{"formula": "InZrSc", "sg": "P63/mmc, no. 194", "case": "Pb_In defect, site fraction 1/12", "xc": "BEEF-vdW", "remark": "doubtful: the cells may differ in a second way, such as a distortion that only some of them made, so their differences needn't come from the stated change", "density of electronic states g(E) within roughly 0.4 eV on either side of the Fermi level [states/eV per atom]": 1.200}
{"formula": "Pd4PtRh", "case": "(001) film, thickness t ≈ 13 Å (ordered-cell indices), Ag substitution at the outermost Pd sites", "xc": "HSE12s", "magnetization M [Bohr magnetons per atom]": 0.60}
{"formula": "1T-platinum ditelluride", "case": "Ti_Pt defect, doped with 25% titanium", "xc": "MGGAC", "remark": "doubtful: the average over energy may be far from the value at the Fermi level itself, and can even change the other way", "density of electronic states g(E) within roughly 0.4 eV on either side of the Fermi level [states/eV per atom]": 0.258}
{"formula": "plutonium trichloride", "sg": "P63/m, no. 176", "xc": "r2SCAN meta-GGA", "maximum local spin moment [Bohr magnetons]": 4.807}